HSE06 hybrid DFT predicts that Mg3N2 in R-3c has a theoretical energy gap of 2.31 eV. As measured, Mg3N2 (anti-bixbyite, Ia-3) has a band gap of 2.8 eV.

HSE06 hybrid DFT gives hexagonal Mo3WTe8 in P-6m2 a theoretical energy gap of 1.41 eV.

LDA+SOC gives Fr2AsCl5 in I4mm (+0.75% biaxial strain in the (001) plane) a theoretical energy gap of 3.13 eV.

HSE06 hybrid DFT predicts that tetragonal HfZr2Ni in P4/mmm (cell parameters taken from HfZr2Pd) has a theoretical energy gap of 0.00 eV.

DFT (PBEsol) predicts that monoclinic NiCuAl2 in Cm has a theoretical energy gap of 0.00 eV.

HSE06 hybrid DFT predicts that cubic CsSbF6 in Fm-3m has a theoretical energy gap of 8.02 eV.

HSE06 hybrid DFT predicts that orthorhombic Ti2CuAl3 in Cmmm (cell parameters taken from Ti2PtAl3) has a theoretical energy gap of 0.00 eV.

HSE06+D3(BJ) gives Al2P2SeS5 in Cm a theoretical energy gap of 1.49 eV.

ωB97X gives K2NiF4-type Ca2SiO4 in I4/mmm (+2% (100) biaxial strain) a theoretical energy gap of 11.25 eV.

r2SCAN meta-GGA predicts that triclinic Mg2AsP7 in P1 (+2% (001) biaxial strain) has a theoretical energy gap of 0.73 eV.

r²SCAN0 gives BiGaS3 in P21/m a theoretical energy gap of 3.06 eV.

HSE06 hybrid DFT predicts that GeClBr in C2/m (at 1 GPa) has a theoretical energy gap of 3.20 eV.

HISS predicts that tetragonal Zr4PtCu in P4/mmm has a theoretical energy gap of 0.00 eV.

HSE06 hybrid DFT gives orthorhombic CaRh2C2 in Fddd a theoretical energy gap of 0.00 eV.

HSE06 hybrid DFT gives tetragonal SnSiO4 in I4_1/a a theoretical energy gap of 3.95 eV.

DFT-LDA gives WN2 in Fd-3m a theoretical energy gap of 0.73 eV.